Crystal, Symmetry, Case, Functional, Result
HfTiNb2N4, Pmm2, +0.75% biaxial strain in the (001) plane, PBEsol, lattice parameter a 3.104 angstrom; b-axis length 4.405 angstrom; c-axis length 6.169 angstrom; crystal density 9.216 g/cm^3; mean nearest-neighbour distance 2.166 angstrom; shortest bond length from Nb to its first coordination sphere 2.188 angstrom
Cs2PtAuO6, "Fm-3m, No. 225", under 20 GPa, PBE, lattice parameter a 8.062 angstrom; crystal density 9.557 g/cm^3; mean nearest-neighbour distance 2.139 angstrom; shortest bond length from Pt to its first coordination sphere 1.942 angstrom; distance from Pt to its farthest first-shell neighbor 1.942 angstrom; dilatation ΔV/V -15.20 %